According to HSE06 ΔSCF on r²SCAN+rVV10 geometries, a C atom (bonded to 3 F and C; one of 2 alike) of intact adsorbed hexafluoroacetylacetone (enol) on aminated monoclinic HfO2(001) slab with 3.8 NH2 and 3.8 OH per nm², both in bridge sites (areal coverage of 0.95 per square nanometer) (remark: its lab check passed, but had no case like this; the surface is metastable, as it has a lower form; at best metastable, as a reacted form is lower; a bond of the surface opens) has a C 1s BE (vs. E_vac of the adsorbate-free surface, one-point calibration to experiment) of 296.65 eV.
According to HSE06 ΔSCF on r²SCAN+rVV10 geometries, a C atom (in C2H6OSSb; bonded to 2 H, O and C) of the adsorbed product of the step O-Sb(OEt)2* + H2S → O-Sb(OEt)(SH)* + EtOH (earlier: Sb(OEt)3 binds at O-H and loses OEt as EtOH) on (101) surface of α-cristobalite SiO2 with a single-silanol density of 4.9 nm⁻² (areal coverage of 0.61 per square nanometer) (remark: its lab check passed, but had no case like this; the product may have lower forms; less sure, as electrons probably drifted into a level that the hole pulls down) has a C 1s BE (vs. E_vac of the adsorbate-free surface, one-point calibration to experiment) of 292.03 eV.
At the PBEsol ΔSCF on r²SCAN+rVV10 geometries level, a C atom (bonded to H and 2 C, and to Cu of the surface) of intact adsorbed hexafluoroacetylacetone (enol) on bare Cu(100) slab (areal coverage of 0.99 per square nanometer) (remark: its lab check passed, but had no case like this) shows a C 1s core-level binding energy (CLBE, Fermi-level reference, aligned to one measured peak) of 284.41 eV.